DFT results

Cs3RuOF5 (I4mm) / HSE06 / theoretical minimum direct energy gap 3.28 eV
LaAlV2O8 (P-3m1) / HSE06 / theoretical minimum direct energy gap 4.85 eV / theoretical band gap with SOC 4.82 eV